Task: estimate the DFT-PBE result for In$_{2}$NiCo$_{3}$ [Amm2].
Answer: density of states within about 0.2 eV of the Fermi level 1.314 states/eV per atom, spin polarisation near the Fermi level -65.72 % and largest spin moment on one atom 1.480 μB

Task: estimate the DFT-PBEsol result for GaAlAsSb [P3m1] (+2% biaxial strain in the (0001) plane, other dimensions held).
Answer: energy relative to the unstrained cell 9.090 meV/atom and mean in-plane stress, positive in tension 2.803 GPa

Task: estimate the DFT (LDA) result for an isolated sheet of ReWSe$_{4}$.
Answer: work function 4.43 eV

Q: What does DFT-PBEsol give for Li4SiGeO6 [Cm] (-2.4% uniaxial strain along [001])?
A: The volume is 10.1 Å³ per atom.

Task: estimate the PET-OMat-S (machine-learned potential) result for ordered Hf$_{0.5}$Zr$_{0.5}$AuAl [P-62m].
Answer: volume 18.6 Å³ per atom

Task: estimate the MACE-MPA-0+D3(BJ) (machine-learned potential) result for Y4As2Te3 [P-6m2].
Answer: formation energy -0.93 eV per atom

Task: estimate the PET-MAD-S 1.6+D3(BJ) (machine-learned potential) result for ordered In$_{0.5}$Al$_{0.5}$P$_{0.5}$As$_{0.5}$ [Pmm2] (under biaxial strain of -1.2% in the (001) plane).
Answer: energy relative to the unstrained cell 2.065 meV/atom and mean in-plane stress, positive in tension -1.172 GPa

Q: What does DFT (LDA) give for AuO$_{2}$ [Fmmm]?
A: The volume is 14.0 Å³ per atom.

Task: estimate the DFT-PBE result for CuRuCo [I4mm].
Answer: magnetic moment 0.17 μB per atom

Task: estimate the DFT-r2SCAN result for NbZrPbBaO$_{6}$ [Pmm2].
Answer: density of states within about 0.2 eV of the Fermi level 0.297 states/eV per atom

Q: What does DFT-PBEsol give for Al$_{2}$InP$_{3}$ [Imm2]?
A: The formation energy is -0.45 eV per atom.

Task: estimate the DFT-PBEsol result for SrCd3F8 [Pm-3m] (at 4 GPa).
Answer: lowest optical phonon at the zone centre (negative if imaginary) 91.22 cm⁻¹, mean electronic relative permittivity 2.708, long-wavelength refractive index (mean over directions) 1.645 and birefringence (extraordinary less ordinary index) 0.000

Q: What does DFT-PBE give for HgLi$_{6}$Cl$_{8}$ [Fm-3m]?
A: The electron effective mass is 0.49 electron masses.

Task: estimate the BLYP result for SnNbPb$_{2}$O$_{6}$ [P4/mmm].
Answer: volume 15.0 Å³ per atom

Q: What does DFT-PBE give for CoCuZn4Hg4 [Cmm2] (-3.6% uniaxial strain along [100])?
A: The longest distance from Cu to its first shell of neighbours is 2.789 Å and the mean transverse strain is 1.276 %.

Task: estimate the DFT-PBE result for La2BiF2Cl [P4mm] (remark: doubtful: the gap is so narrow that the bands may be inverted).
Answer: electron effective mass 0.18 electron masses